ordered Mg0.75Cd0.25Te (space group P-43m, No. 215), Co in an interstitial position (Co_{i}), an ordered alloy, in the growth that favours it most, with chemical potentials relative to the elements of 0 eV for Co
functional: r2SCAN+rVV10 with HSE06 band edges
remark: a lower state may be missing; an unsure finite-size correction; not checked against measurements
formation energy with Fermi level at valence band top (charge +3): 0.54 eV

one Pb adatom on unsupported graphene with a divacancy whose 4 edge carbons are replaced in alternation by N and O, at the transition state for passing through
functional: r2SCAN+rVV10
distance from the sheet's mid-plane: 0.26 Å
Bader charge of Pb: 1.27 e
Hirshfeld moment of Pb: 0.00 μB
net spin moment: 0.0 μB
shortest Pb-N distance: 2.27 Å
shortest Pb-C distance: 2.34 Å

amorphous In-Ga-Zn oxide (In:Ga:Zn = 2:3:1), O atom (bonded to 2 In and 2 Ga; 3.72 Å from the defect) at an O vacancy (charge 0; the missing O was bonded to 1 In and 2 Ga; nearest metals Ga at 1.6 Å, Ga at 1.6 Å, In at 2.3 Å, Ga at 3.5 Å and Ga at 3.8 Å)
functional: r²SCAN
remark: not checked against measurements; a learned potential made the glass; with the core hole its sign may differ
initial-state O 1s binding-energy shift (relative to its element's mean in the defect-free film): 0.62 eV
initial-state O 1s binding-energy shift (relative to the same atom without the defect): 0.17 eV

ordered Hf0.5Zr0.5O2 (space group Pc, No. 7), H-Sc pair (H_{i}–Sc_{Hf}), polar orthorhombic phase, Hf and Zr in alternate (001) planes, charge -1, spin 1/2, about C1 symmetry, nucleus: O with 1 H at 1.00 Å, 1 Sc at 2.16 Å, 1 Zr at 2.24 Å and 1 Hf at 2.28 Å, 3.42 Å from the atom with the most spin
functional: DD-PBE0 on HSE06 geometries
remark: this charge is never the stable one
isotropic ¹⁷O hyperfine coupling a: -75.4 MHz
axial ¹⁷O hyperfine coupling b (A∥ = a + 2b): -9.87 MHz
quadrupole coupling eQVzz/h of ¹⁷O: -6.17 MHz
net spin on the atom (in its Voronoi cell): 0.061 electrons

monoclinic zirconium dioxide (space group P2_1/c, No. 14), F-Cl pair (F_{O}–Cl_{O}), charge +1, spin 1/2, on the O site with 3 Zr at a mean 2.09 Å and the O site with 3 Zr at a mean 2.09 Å, about C1 symmetry, nucleus: Zr with 7 O at 2.05 to 2.28 Å, 3.18 Å from the atom with the most spin
functional: PBEsol on HSE06 geometries
remark: hardly checked against measurements for such a metal; the orbital term is left out, and may be large; the isotropic part lacks core polarization
axial ⁹¹Zr hyperfine coupling b (A∥ = a + 2b): -4.62 MHz

the reaction 2 Ni(iPr-dad)2(g) + 1/2 Si2Cl6(g) → Ni2Si(s) + 4 CH3CN(g) + 6 C2H4(g) + 4 C2H2(g) + 4 HCN(g) + 13/2 H2(g) + 3 HCl(g), iPr-dad: 1,4-diisopropyl-1,4-diazabutadiene
functional: r2SCAN+rVV10//rev-vdW-DF2
remark: this method missed its lab check, putting depositions too far uphill
electronic reaction energy: 29.92 eV
reaction free energy with each gas at 1 bar (200 °C): 7.93 eV
reaction free energy with each gas at 1 bar (300 °C): 4.03 eV
reaction free energy with each gas at 1 bar (400 °C): 0.13 eV

surface-hydroxylated m-HfO2(-111) (2.3 OH_t and 2.3 OH_br per nm²), surface Hf atom (bonded to 6 O and H; 1.7 Å below the adsorbate-free surface's top heavy atom) beside intact adsorbed Hf(NEt2)4, coverage 0.57 per nm²
functional: r2SCAN on r2SCAN+rVV10 geometries
remark: at best metastable, as a reacted form is lower
Bader charge of Hf (ground state): 2.63 e

(001) slab in vacuum with 5 cation layers cleaved from bulk θ-Al2O3 (space group C2/m), indexed on a 11.8 × 2.9 × 5.6 Å cell, bare
functional: HSE06 on r2SCAN+rVV10 geometries
remark: not checked against measurements; the k-mesh can miss a band edge
ionisation energy (face with the higher vacuum level): 9.45 eV
electron affinity (face with the higher vacuum level): 4.75 eV
electron affinity (face with the lower vacuum level): 2.95 eV
computed band gap (counting any surface states): 4.70 eV